- (110) Na5H4F surface (C2/m), 9.5 Å thick film: LDA E_vac − E_VBM 4.29 eV
- (110) Pb2Ti3O8 surface (C2/m), 10.6 Å thick film: LDA+U E_vac − E_VBM 5.74 eV
- CdInSbS (R3m), (11-20) surface, 11.0 Å film: TM E_vac − E_VBM 4.96 eV
- (010) MgPb3S3Se surface (Cm), 10.2 Å thick film: LDA E_vac − E_VBM 4.88 eV
- Mg2MnCl6, S substituting for Cl (next to 1 Mg and 2 Mn) in a sheet, 1 in 18: r2SCAN (remark: doubtful) E_vac − E_VBM 6.27 eV
- Nb2W2O11 (R-3m), nanosheet, 1 ML: LDA E_vac − E_VBM 9.20 eV
- MnNiS4 (C2/m), sheet, 1 layer: r²SCAN+rVV10 E_vac − E_VBM 5.91 eV
- YCuSTe (P21/c), (010) surface, 7.4 Å film: r2SCAN E_vac − E_VBM 5.13 eV
- MgRuO4, thin (001)-oriented layer, t_film ≈ 8 Å, surface ∥ parent {101}_tet, Se replacing the outermost O: HSE06 (remark: doubtful) E_vac − E_VBM 6.51 eV
- (100) MgCdZn3Te5 surface (Imm2), 8.8 Å thick film: r2SCAN E_vac − E_VBM 5.54 eV
- (11-20) BaSiF6 surface (R-3m), 10.8 Å thick film: LDA E_vac − E_VBM 8.73 eV
- NbMo2Se6, neutral Se vacancy defect (VSe) (next to 1 Mo and 2 Nb) in a sheet, simulation box of 27 atoms: r²SCAN+D3(BJ) (remark: doubtful) E_vac − E_VBM 5.49 eV